| crystal | system | method | remark | result |
|---|---|---|---|---|
| hydroxylated monoclinic ZrO2(001), with 7.5 bridging OH per nm² | Cl atom (in AlCl2; bonded to Al, and to Zr of the surface; accepting an H bond from O) of the adsorbed product of the step O-H* + AlCl3 → O-AlCl2* + HCl, coverage 0.93 per nm² | PBEsol ΔSCF on r2SCAN+rVV10 geometries | its lab check passed, but had no case like this; the product may have lower forms | EB(Cl 2p3/2) (adsorbate-free surface E_vac = 0, calibrated to one experimental line) 203.60 eV |
| a bilayer of α-In2Se3-type In2S3 (fourfold side down) sliding from AbBcA BaAcB to AbBcA CbBaC stacking | sites lettered from the bottom, anions in capitals | optB86b-vdW | not checked against measurements; rough, as the gap is nearly or fully closed; a layer's own planes slip at some shifts, so it may keep its form only by symmetry | peak interlayer shear stress (out of AbBcA BaAcB stacking) 354 MPa |